{"formula": "P21/c monoclinic phase of Hf0.5Zr0.5O2 with Sc dopants on 3.12% of cation sites and Ta co-dopants on 3.12%", "case": "fully relaxed Hf15Zr15ScTaO64 supercell, one special quasi-random structure", "xc": "DFT (PBEsol)", "mean static permittivity (at fixed strain)": 19.6, "lowest principal static permittivity (at fixed strain)": 16.0, "middle principal static permittivity (at fixed strain)": 20.4, "highest principal static permittivity (at fixed strain)": 22.4}
{"formula": "titanium-doped Hf0.5Zr0.5O2, monoclinic P21/c polymorph, 12.5% cation-site doping", "case": "coherent with the (001) plane of the polar phase at 0% biaxial strain, in its own most stable orientation, one SQS supercell (Hf14Zr14Ti4O64)", "xc": "r2SCAN+rVV10", "remark": "not checked against measurements", "mean static permittivity (at fixed strain)": 21.3, "static permittivity normal to the film (at fixed strain, with its long axis along the film's normal and its twofold axis in the film's plane)": 16.9, "mean optical permittivity": 5.01, "lowest principal static permittivity (at fixed strain)": 16.3, "middle principal static permittivity (at fixed strain)": 23.3, "highest principal static permittivity (at fixed strain)": 24.2}
{"formula": "N-doped Pca2₁ HfO2 with N substituting on 9.38% of the anion sublattice and compensating O vacancies on 4.69% of O sites", "case": "variable-cell relaxation to zero stress, Hf32O55N6 supercell", "xc": "r2SCAN meta-GGA", "mean static permittivity (at fixed strain)": 24.0, "static permittivity along the long axis a (at fixed strain)": 20.9, "static permittivity along b (at fixed strain)": 23.3, "static permittivity along the polar axis c (at fixed strain)": 27.8}
{"formula": "t-Hf0.5Zr0.5O2 (P42/nmc)", "case": "coherent with the (011) plane of the polar phase at +1% biaxial strain, in its own most stable orientation, one SQS supercell (Hf16Zr16O64)", "xc": "r2SCAN+rVV10", "remark": "this method missed its lab check; linear only in small fields; functionals disagree widely", "mean static permittivity (at fixed strain)": 164.6, "static permittivity normal to the film (at fixed strain, with its fourfold axis in the film's plane)": 66.3, "lowest principal static permittivity (at fixed strain)": 17.4, "middle principal static permittivity (at fixed strain)": 66.3, "highest principal static permittivity (at fixed strain)": 410.0}
{"formula": "rutile-type TiO2 with 2 In on the Ti sublattice and 2 Cl on the O sublattice per 8-formula-unit cell", "case": "lowest arrangement found, stress-free, space group Imma, the ideal rutile cell's axes a ≤ b, single domain at 0 K and fixed strain", "xc": "DFT-LDA", "remark": "the same calculation in r2SCAN+rVV10 missed its lab check; undoped rutile TiO2 comes out much too soft", "mean static permittivity": 81.8, "static permittivity along a": 106, "static permittivity along b": 106, "static permittivity along c": 32.3}
{"formula": "O-deficient, Ca-doped monoclinic Hf0.5Zr0.5O2 (P21/c), 3.12% of cation sites holding Ca and 1.56% of O sites empty for charge neutrality", "case": "coherent with the (001) plane of the polar phase at +3% biaxial strain, in its own most stable orientation, one SQS supercell (Zr16Hf15CaO63)", "xc": "r2SCAN meta-GGA", "remark": "not checked against measurements", "mean static permittivity (at fixed strain)": 19.3, "static permittivity normal to the film (at fixed strain, with its long axis in the film's plane and its twofold axis in the film's plane)": 20.9, "mean optical permittivity": 4.63, "lowest principal static permittivity (at fixed strain)": 16.5, "middle principal static permittivity (at fixed strain)": 20.3, "highest principal static permittivity (at fixed strain)": 21.0}
{"formula": "(110)-oriented TiO2/HfO2 superlattice in the rutile structure", "case": "2/1 cation-layer stacking, stress-free P-1 structure, ideal rutile axes, a ≤ b, monodomain, clamped-cell response at 0 K", "xc": "DFT-LDA", "remark": "the same calculation in r2SCAN+rVV10 missed its lab check; the rutile cell can't hold a distortion that may lower it; undoped rutile TiO2 comes out much too soft", "mean static permittivity": 86.2, "static permittivity normal to the layers": 66.4, "static permittivity along a": 50.7, "static permittivity along b": 53.7, "static permittivity along c": 154}
{"formula": "tetragonal (P42/nmc) ZrO2 with Si on 6.25% of the cation sites", "case": "clamped to the polar phase's (001) plane at -1% biaxial strain, in its own lowest orientation, one quasi-random Zr30Si2O64 cell", "xc": "DFT (PBEsol)", "remark": "the same calculation in r2SCAN+rVV10 missed its lab check; the tetragonal cell is distorted, and is tetragonal only on average", "mean static permittivity (at fixed strain)": 36.0, "static permittivity normal to the film (at fixed strain, with its fourfold axis in the film's plane)": 41.7, "lowest principal static permittivity (at fixed strain)": 20.0, "middle principal static permittivity (at fixed strain)": 39.1, "highest principal static permittivity (at fixed strain)": 48.8}
{"formula": "Al,Ta-codoped polar orthorhombic ZrO2 (Pca2₁) with 6.25% Al and 6.25% Ta on the cation sites", "case": "(001) film, biaxial strain ε = 0%, one quasi-random cation arrangement in a Zr28Al2Ta2O64 cell", "xc": "r2SCAN meta-GGA", "remark": "not checked against measurements", "mean static permittivity (at fixed strain)": 27.3, "static permittivity normal to the film (at fixed strain)": 31.2, "mean optical permittivity": 4.97, "static permittivity along the long axis a (at fixed strain)": 21.0, "static permittivity along b (at fixed strain)": 29.6, "static permittivity along the polar axis c (at fixed strain)": 31.2}
{"formula": "Mg,Ta-codoped polar orthorhombic HfO2 (Pca2₁) with 6.25% Mg and 12.5% Ta on the cation sites", "case": "fully relaxed Hf26Ta4Mg2O64 supercell, one special quasi-random structure", "xc": "HSE06 hybrid DFT", "mean static permittivity (at fixed strain)": 22.3, "static permittivity along the long axis a (at fixed strain)": 19.3, "static permittivity along b (at fixed strain)": 24.2, "static permittivity along the polar axis c (at fixed strain)": 23.3}
{"formula": "Gd,Ta-codoped polar orthorhombic HfO2 (Pca2₁) with 12.5% Gd and 12.5% Ta on the cation sites", "case": "fully relaxed Hf24Gd4Ta4O64 supercell, one special quasi-random structure", "xc": "r2SCAN meta-GGA", "mean static permittivity (at fixed strain)": 24.1, "static permittivity along the long axis a (at fixed strain)": 20.8, "static permittivity along b (at fixed strain)": 26.7, "static permittivity along the polar axis c (at fixed strain)": 24.9}
{"formula": "P21/c-phase ZrO2 with an uncompensated oxygen-vacancy concentration of 6.25% of oxygen sites", "case": "variable-cell relaxation to zero stress, Zr32O60 supercell", "xc": "DFT-LDA", "remark": "not checked against measurements; the gap is narrow, which makes responses unsure", "mean static permittivity (at fixed strain)": 21.1, "mean optical permittivity": 7.35, "lowest principal static permittivity (at fixed strain)": 17.1, "middle principal static permittivity (at fixed strain)": 22.2, "highest principal static permittivity (at fixed strain)": 23.9}
{"formula": "HfO2:Ce (Pca2₁, Ce on 3.12% of cation sites)", "case": "fully relaxed Hf31CeO64 supercell, one special quasi-random structure", "xc": "HSE06 hybrid DFT", "mean static permittivity (at fixed strain)": 21.4, "static permittivity along the long axis a (at fixed strain)": 18.8, "static permittivity along b (at fixed strain)": 23.1, "static permittivity along the polar axis c (at fixed strain)": 22.2}
{"formula": "O-deficient, Zn-doped monoclinic ZrO2 (P21/c), 3.12% of cation sites holding Zn and 1.56% of O sites empty for charge neutrality", "case": "fully relaxed Zr31ZnO63 supercell, one special quasi-random structure", "xc": "DFT-LDA", "mean static permittivity (at fixed strain)": 19.3, "lowest principal static permittivity (at fixed strain)": 16.0, "middle principal static permittivity (at fixed strain)": 20.2, "highest principal static permittivity (at fixed strain)": 21.8}
{"formula": "TiO2:Lu (rutile, 2 Lu_Ti + 1 V_O in 16 f.u.)", "case": "lowest-energy arrangement identified, unstressed, P1, a ≤ b in the ideal rutile setting, single-domain constant-strain response at 0 K", "xc": "DFT-LDA", "remark": "the same calculation in r2SCAN+rVV10 missed its lab check; the rutile cell can't hold a distortion that may lower it; a very soft mode makes the permittivity uncertain along one axis; the cell is polar, so this may be a frozen ferroelectric's response; undoped rutile TiO2 comes out much too soft", "mean static permittivity": 122, "static permittivity along a": 65.0, "static permittivity along b": 68.7, "static permittivity along c": 232}
{"formula": "rock-salt MgO with 4 Be for Mg in 16 formula units", "case": "one quasi-random cell, (001) film at +1% biaxial strain, space group P1, pseudocubic axes a ≤ b, single domain at 0 K and fixed strain", "xc": "DFT-LDA", "remark": "the same calculation in r2SCAN+rVV10 missed its lab check; r2SCAN+rVV10 misses the rise in permittivity seen in real (Be,Mg)O films", "mean static permittivity": 9.92, "static permittivity normal to the film": 9.37, "static permittivity along a": 9.99, "static permittivity along b": 10.4, "static permittivity along c": 9.41}
{"formula": "zirconium-doped HfO2, monoclinic P21/c polymorph, 75% cation-site doping", "case": "fully relaxed Zr24Hf8O64 supercell, one special quasi-random structure", "xc": "DFT (PBEsol)", "mean static permittivity (at fixed strain)": 20.0, "lowest principal static permittivity (at fixed strain)": 16.4, "middle principal static permittivity (at fixed strain)": 20.8, "highest principal static permittivity (at fixed strain)": 22.9}
{"formula": "tetragonal (P42/nmc) ZrO2 with Ge on 6.25% of the cation sites", "case": "clamped to the polar phase's (111) plane at +2% biaxial strain, in its own lowest orientation, one quasi-random Zr30Ge2O64 cell", "xc": "DFT-LDA", "remark": "the same calculation in r2SCAN+rVV10 missed its lab check", "mean static permittivity (at fixed strain)": 39.2, "static permittivity normal to the film (at fixed strain, with its fourfold axis at about 55° to the film's normal)": 29.3, "lowest principal static permittivity (at fixed strain)": 20.4, "middle principal static permittivity (at fixed strain)": 36.4, "highest principal static permittivity (at fixed strain)": 60.8}
{"formula": "polar orthorhombic (Pca21) ZrO2 with Sc on 6.25% of the cation sites and Ta on 6.25% of the cation sites", "case": "stress-free, one quasi-random Zr28Sc2Ta2O64 cell", "xc": "r2SCAN meta-GGA", "mean static permittivity (at fixed strain)": 26.1, "static permittivity along the long axis a (at fixed strain)": 22.0, "static permittivity along b (at fixed strain)": 28.3, "static permittivity along the polar axis c (at fixed strain)": 27.8}
{"formula": "Ga/Ta co-doped tetragonal ZrO2 (P42/nmc) with 12.5% Ga and 12.5% Ta on the cation sites", "case": "fully relaxed Zr24Ga4Ta4O64 supercell, one special quasi-random structure", "xc": "r2SCAN+rVV10", "remark": "this method missed its lab check; the tetragonal cell is distorted, and is tetragonal only on average", "mean static permittivity (at fixed strain)": 38.6, "lowest principal static permittivity (at fixed strain)": 18.3, "middle principal static permittivity (at fixed strain)": 43.6, "highest principal static permittivity (at fixed strain)": 53.8}
{"formula": "rock-salt MgO with 1 Be for Mg in 16 formula units", "case": "(111) film at -2% biaxial strain, space group Cm, pseudocubic axes a ≤ b ≤ c, single domain at 0 K and fixed strain", "xc": "DFT (PBEsol)", "remark": "the same calculation in r2SCAN+rVV10 missed its lab check; r2SCAN+rVV10 misses the rise in permittivity seen in real (Be,Mg)O films", "mean static permittivity": 9.94, "static permittivity normal to the film": 10.6, "static permittivity along a": 9.86, "static permittivity along b": 9.86, "static permittivity along c": 10.1}
{"formula": "P21/c monoclinic ZrO2 with 3.12% Al and 3.12% Ga cation-site substitution and 1.56% compensating O-site vacancies", "case": "fully relaxed Zr30AlGaO63 supercell, one special quasi-random structure", "xc": "DFT-LDA", "mean static permittivity (at fixed strain)": 19.2, "lowest principal static permittivity (at fixed strain)": 16.1, "middle principal static permittivity (at fixed strain)": 20.0, "highest principal static permittivity (at fixed strain)": 21.5}
{"formula": "polar orthorhombic (Pca21) Hf0.5Zr0.5O2 with uncompensated vacancies on 4.69% of the O sites", "case": "stress-free, one quasi-random Hf16Zr16O61 cell", "xc": "DFT-LDA", "remark": "not checked against measurements", "mean static permittivity (at fixed strain)": 22.9, "mean optical permittivity": 6.12, "static permittivity along the long axis a (at fixed strain)": 20.7, "static permittivity along b (at fixed strain)": 24.9, "static permittivity along the polar axis c (at fixed strain)": 23.0}
{"formula": "O-deficient, Sm-doped monoclinic Hf0.5Zr0.5O2 (P21/c), 6.25% of cation sites holding Sm and 1.56% of O sites empty for charge neutrality", "case": "fully relaxed Hf15Zr15Sm2O63 supercell, one special quasi-random structure", "xc": "r2SCAN+rVV10", "mean static permittivity (at fixed strain)": 18.4, "lowest principal static permittivity (at fixed strain)": 15.5, "middle principal static permittivity (at fixed strain)": 19.0, "highest principal static permittivity (at fixed strain)": 20.6}
{"formula": "Lu/Ta co-doped tetragonal ZrO2 (P42/nmc) with 3.12% Lu and 3.12% Ta on the cation sites", "case": "fully relaxed Zr30LuTaO64 supercell, one special quasi-random structure", "xc": "r2SCAN+rVV10", "remark": "this method missed its lab check; functionals disagree widely", "mean static permittivity (at fixed strain)": 56.5, "lowest principal static permittivity (at fixed strain)": 19.0, "middle principal static permittivity (at fixed strain)": 73.0, "highest principal static permittivity (at fixed strain)": 77.6}
{"formula": "HfO2 in the tetragonal P42/nmc structure with Sr replacing 3.12% of the cations, charge-balanced by vacancies on 1.56% of the O sites", "case": "coherent with the (111) plane of the polar phase at +1% biaxial strain, in its own most stable orientation, one SQS supercell (Hf31SrO63)", "xc": "DFT (PBEsol)", "remark": "the same calculation in r2SCAN+rVV10 missed its lab check; the tetragonal cell is distorted, and is tetragonal only on average", "mean static permittivity (at fixed strain)": 27.9, "static permittivity normal to the film (at fixed strain, with its fourfold axis at about 55° to the film's normal)": 24.6, "lowest principal static permittivity (at fixed strain)": 21.9, "middle principal static permittivity (at fixed strain)": 26.8, "highest principal static permittivity (at fixed strain)": 34.8}
{"formula": "O-deficient, Cr-doped monoclinic HfO2 (P21/c), 18.8% of cation sites holding Cr and 4.69% of O sites empty for charge neutrality", "case": "fully relaxed Hf26Cr6O61 supercell, one special quasi-random structure", "xc": "DFT-LDA", "remark": "the gap is narrow, which makes responses unsure", "mean static permittivity (at fixed strain)": 17.6, "lowest principal static permittivity (at fixed strain)": 14.8, "middle principal static permittivity (at fixed strain)": 18.4, "highest principal static permittivity (at fixed strain)": 19.5}
{"formula": "a (100) superlattice of rutile TiO2 and SnO2", "case": "1 and 1 cation planes in turn, stress-free, space group Cmm2, the ideal rutile cell's axes, single domain at 0 K and fixed strain", "xc": "DFT-LDA", "remark": "the same calculation in r2SCAN+rVV10 missed its lab check; the cell is polar, so this may be a frozen ferroelectric's response; undoped rutile TiO2 comes out much too soft", "mean static permittivity": 43.4, "static permittivity normal to the layers": 22.1, "static permittivity along a": 22.1, "static permittivity along b": 22.1, "static permittivity along c": 86.0}
{"formula": "La/Ta co-doped tetragonal HfO2 (P42/nmc) with 12.5% La and 12.5% Ta on the cation sites", "case": "fully relaxed Hf24La4Ta4O64 supercell, one special quasi-random structure", "xc": "DFT (PBEsol)", "remark": "the same calculation in r2SCAN+rVV10 missed its lab check; the tetragonal cell is distorted, and is tetragonal only on average", "mean static permittivity (at fixed strain)": 35.6, "lowest principal static permittivity (at fixed strain)": 23.3, "middle principal static permittivity (at fixed strain)": 40.3, "highest principal static permittivity (at fixed strain)": 43.2}
{"formula": "tetragonal (P42/nmc) HfO2 with Zr on 50% of the cation sites, the dopants occupying adjacent cation planes in turn, normal to the c axis of the polar phase", "case": "variable-cell relaxation to zero stress, Hf16Zr16O64 supercell", "xc": "r2SCAN meta-GGA", "remark": "the same calculation in r2SCAN+rVV10 missed its lab check; functionals disagree widely", "mean static permittivity (at fixed strain)": 77.5, "lowest principal static permittivity (at fixed strain)": 17.4, "middle principal static permittivity (at fixed strain)": 104.5, "highest principal static permittivity (at fixed strain)": 110.7}
{"formula": "ZrO2:Ti (Pca2₁, Ti on 6.25% of cation sites)", "case": "(001) film, biaxial strain ε = -2%, one quasi-random cation arrangement in a Zr30Ti2O64 cell", "xc": "r2SCAN meta-GGA", "remark": "not checked against measurements", "mean static permittivity (at fixed strain)": 26.1, "static permittivity normal to the film (at fixed strain)": 29.0, "mean optical permittivity": 5.17, "static permittivity along the long axis a (at fixed strain)": 22.2, "static permittivity along b (at fixed strain)": 27.2, "static permittivity along the polar axis c (at fixed strain)": 29.0}
{"formula": "Pca2₁ Hf0.5Zr0.5O2 with an uncompensated oxygen-vacancy concentration of 1.56% of the O sublattice", "case": "(001) film, biaxial strain ε = 0%, one quasi-random cation arrangement in a Hf16Zr16O63 cell", "xc": "DFT (PBEsol)", "remark": "not checked against measurements", "mean static permittivity (at fixed strain)": 24.2, "static permittivity normal to the film (at fixed strain)": 24.6, "mean optical permittivity": 5.55, "static permittivity along the long axis a (at fixed strain)": 21.4, "static permittivity along b (at fixed strain)": 26.6, "static permittivity along the polar axis c (at fixed strain)": 24.6}